elementary step H2O* → OH* + H* on CH2CHCH2-covered Ir(211) with 1.8 preadsorbed CH2CHCH2 per nm², simulation cell of 1.09 nm² in the surface plane | RPBE//rev-vdW-DF2 (remark: any barrier to entering the layer is left out) | E_a,app (from the gas-phase reactant) 0.40 eV
elementary step CH3CH2I* → CH2CH2I* + H* on CH2CHCHCH2-covered Mo(110) with 1.8 preadsorbed CH2CHCHCH2 per nm², simulation cell of 1.12 nm² in the surface plane | optB88-vdW//rev-vdW-DF2 (remark: the same calculation in rev-vdW-DF2 missed its lab check on clean surfaces' barriers; the layer has a lower arrangement that the search missed; any barrier to entering the layer is left out; the saddle is mainly another motion than the bond's breaking; further bonds break past the saddle) | E_a,app (from the gas-phase reactant) -1.13 eV
Si3H8* dissociation to SiH3SiHSiH3* and H* on CH3-precovered (10.3 nm⁻²), Si-terminated C54-TiSi2(111), simulation cell of 1.36 nm² in the surface plane | rev-vdW-DF2 (remark: this method missed its lab check on clean surfaces' barriers; the layer has a lower arrangement that the search missed; the surface itself rearranges; the layer rearranges into a lower form than its reference; may include a further rebuilding of the surface; the barrier may be too low, as DFT didn't follow the whole path) | E_a,app (from the gas-phase reactant) 1.19 eV
surface decomposition of Ru(C6H6)(1,3-cyclohexadiene)* to Ru(cyclo[CCHCHCHCHCH])(1,3-cyclohexadiene)* + H* on Ru(0001) bearing 7.5 CO per nm², 1.59 nm² cell, chd: 1,3-cyclohexadiene | r2SCAN+rVV10//rev-vdW-DF2 (remark: the same calculation in rev-vdW-DF2 missed its lab check on clean surfaces' barriers; any barrier to entering the layer is left out) | E_a,app (from the gas-phase reactant) -1.17 eV